Calculated properties

[r2SCAN+rVV10] PtBi2Se (space group R-3m, rhombohedral) (remark: metallic, and in good metals electrons carry most of the heat): Pugh's ratio B/G = 3.75, v_l = 3.16 km s⁻¹, transverse sound velocity = 1.40 km s⁻¹, average speed of sound = 1.58 km s⁻¹, Debye temperature = 161 K, κ_min = 0.39 W/(m K)
[r2SCAN+rVV10] Ta10SeS3 (space group P4mm, tetragonal) (remark: metallic, and in good metals electrons carry most of the heat): Pugh's ratio B/G = 1.83, v_l = 3.70 km s⁻¹, transverse sound velocity = 2.08 km s⁻¹, average speed of sound = 2.31 km s⁻¹, Debye temperature = 266 K, κ_min = 0.65 W/(m K)